Computed values

r2SCAN meta-GGA gives ErAl$_{2}$Ge$_{2}$ (space group P$\bar{3}$m1) a superconducting transition temperature for μ* = 0.10 without 4f moments of 0.12 K and a superconducting transition temperature for μ* = 0.16 without 4f moments of 0.00 K.